Within r2SCAN, BeInAlSe4 (I-4) is found to have a bulk modulus of 47 GPa.
LuSc3Ti2Co6 (Cm) was studied in MACE-MPA-0 (machine-learned potential), where its volume equals 14.9 Å³ per atom.
Within PET-OMat-S (machine-learned potential), Br₃ClGeNa₂ (Amm2) is found to have a volume of 30.0 Å³ per atom.
Within CAM-B3LYP, AlAsHNa (P6₃mc) is found to have a lowest optical phonon at the zone centre (negative if imaginary) of 55.18 cm⁻¹.